[r²SCAN] TiPtAl5 in P4/mmm, No. 123: net magnetization = 0.00 μB per atom
[r²SCAN] BiCuOSe in P4/nmm: net magnetization = 0.00 μB per atom
[r²SCAN] Cu2HgS2 in P-4m2, No. 115: net magnetization = 0.00 μB per atom
[r²SCAN] TbRuSi in P4/nmm, No. 129 (remark: 4f moments left out): net magnetization = 0.00 μB per atom
[r²SCAN+rVV10] LuAgTe2 in P-421m: net magnetization = 0.00 μB per atom
[rev-vdW-DF2] Ca2PbI6 in P-31m, No. 162: net magnetization = 0.00 μB per atom
[r²SCAN] SrLaAl4 in Immm: net magnetization = 0.00 μB per atom
[r²SCAN+rVV10] Hg2Br2ClF in Cm, No. 8: net magnetization = 0.00 μB per atom
[GGA-PBE] MgPt8Ag in Pm, No. 6: net magnetization = 0.00 μB per atom
[r²SCAN] La4N2Te3 in C2/m, No. 12: net magnetization = 0.00 μB per atom
[r²SCAN] KNaSO4 in P-3m1, No. 164: net magnetization = 0.00 μB per atom
[r²SCAN] AlHF2 in C2/c, No. 15: net magnetization = 0.00 μB per atom
[r²SCAN+rVV10] ZnGa2I4 in P21: net magnetization = 0.00 μB per atom
[r²SCAN+rVV10] YSnI in Pmmn, No. 59: net magnetization = 0.00 μB per atom
[r²SCAN+rVV10] Sr3NPo in Pm-3m, No. 221: net magnetization = 0.00 μB per atom
[r²SCAN] MgAl3C3 in P63/mmc: net magnetization = 0.09 μB per atom
[r²SCAN+rVV10] Td-NbIrTe4: net magnetization = 0.00 μB per atom
[HSE06+D3] YBi2O4F in P4/mmm, No. 123: net magnetization = 0.00 μB per atom
[r²SCAN+rVV10] CsPd3Bi2 in P6/mmm, No. 191: net magnetization = 0.00 μB per atom
[r²SCAN+rVV10] BaLa2O2F4 in P-3m1: net magnetization = 0.00 μB per atom
[r²SCAN+rVV10] LaMgSb2 in P4/nmm: net magnetization = 0.10 μB per atom
[GGA-PBEsol] SrSi4O9 in P-6c2, No. 188: net magnetization = 0.00 μB per atom
[r²SCAN] CoRhO3 in R3c, No. 161: net magnetization = 0.00 μB per atom
[r²SCAN] AcNiGe2 in I41/amd, No. 141: net magnetization = 0.00 μB per atom